First-principles data

With r2SCAN+D3(BJ)-ATM, we obtain for a 2D form of Cu$_2$HfSe$_3$ (copper hafnium selenide) (P2$_1$/m) (1 layer) an electron affinity (EA) of 4.33 eV.

Calculations on the (010) face of PbCdSn$_2$Te$_4$ (lead cadmium tin telluride) (C2/m) (11.1 Å film) with HISS yield an electron affinity (EA) of 4.08 eV.

Calculations on a 2D form of ScSe$_2$ (scandium selenide) (P$\bar{1}$) (1 layer) with SCAN+rVV10 yield an electron affinity (EA) of 4.39 eV.

With HSE03, we obtain for the cubic calcium zirconium hexafluoride (110) surface (12.0 Å film) an electron affinity (EA) of 2.48 eV.

With DFT-PBEsol, we obtain for the Al1 As1 Ga4 P4 (100) surface (I$\bar{4}$m2) (5.8 Å film) an electron affinity (EA) of 5.10 eV.

Calculations on the Ag2 Ge1 Hg1 S2 Te2 (110) surface (Fmm2) (9.0 Å film) with DFT-HSE06 (remark: doubtful: the cells may differ in a second way, such as a distortion that only some of them made, so their differences needn't come from the stated change) yield an electron affinity (EA) of 3.83 eV.

With vdW-DF, we obtain for the (110) face of CsBaIrH$_6$ (cesium barium iridium hydride) (F$\bar{4}$3m) (11.7 Å film) an electron affinity (EA) of 1.05 eV.

Calculations on the (11-20) surface of BeCdHgS3 (P3m1) (5.8 Å film) with DFT-r2SCAN yield an electron affinity (EA) of 4.01 eV.

Calculations on the At5 K4 Na1 (11$\bar{2}$0) surface (R$\bar{3}$m) (5.0 Å film) with DFT-PBEsol yield an electron affinity (EA) of 2.24 eV.

With HISS, we obtain for the (001) face of KTcO$_3$ (potassium technetium oxide) (P2$_1$/m) (6.5 Å film) an electron affinity (EA) of 1.90 eV.

Calculations on the (10-10) surface of Pb3CdS2Se2 (R-3m) (6.0 Å film) with DFT-r2SCAN yield an electron affinity (EA) of 4.33 eV.

Calculations on the Al1 As2 Ga2 N1 (010) surface (Cm) (5.6 Å film) with DFT-HSE06 yield an electron affinity (EA) of 4.28 eV.

Calculations on a sheet of NiTa2F12 (P-1) (1 layer) with DFT-r2SCAN yield an electron affinity (EA) of 4.95 eV.

Calculations on the (100) surface of CsYbI3 (Pnma) (8.6 Å film) with DFT-HSE06 (remark: 4f levels left out) yield an electron affinity (EA) of 2.18 eV.

Calculations on the (10$\bar{1}$0) face of Rb$_2$LiRhBr$_6$ (rubidium lithium rhodium bromide) (P$\bar{3}$m1) (6.3 Å film) with DFT-PBEsol yield an electron affinity (EA) of 3.66 eV.

Calculations on the (11$\bar{2}$0) face of MgHg$_2$ZnTe$_4$ (magnesium mercury zinc telluride) (R3m) (4.5 Å film) with HLE16 yield an electron affinity (EA) of 4.36 eV.

Calculations on the (11$\bar{2}$0) face of Cs-Cu-Bi compound Cs$_5$CuBi$_2$ (R$\bar{3}$m) (6.4 Å film) with DFT-PBEsol yield an electron affinity (EA) of 1.47 eV.

Calculations on the (001) face of Mo$_2$VO$_6$ (molybdenum vanadium oxide) (P4$_2$/mnm) (4.2 Å film) with DFT-r2SCAN yield an electron affinity (EA) of 4.38 eV.

Calculations on the Cu2 S2 Se1 Sn1 (110) surface (Cmc2$_1$) (11.6 Å film) with optB86b-vdW yield an electron affinity (EA) of 4.95 eV.

Calculations on the As2 In5 P1 Sb2 (100) surface (I$\bar{4}$m2) (8.8 Å film) with TM yield an electron affinity (EA) of 3.89 eV.

Calculations on a sheet of PtSe2 (R-3m) (2 layers) with r2SCAN+D3(BJ) yield an electron affinity (EA) of 4.54 eV.

With r2SCAN+D3(BJ), we obtain for a 2D form of titanous chloride (C2/c) (1 layer) an electron affinity (EA) of 5.12 eV.

With rVV10, we obtain for a 2D form of B1 Ga1 N1 P1 (C2/m) (2 layers) an electron affinity (EA) of 4.02 eV.

With DFT-HSE06, we obtain for the As1 Ca2 Mg1 Sb1 (100) surface (Cmc2$_1$) (6.6 Å film) an electron affinity (EA) of 3.34 eV.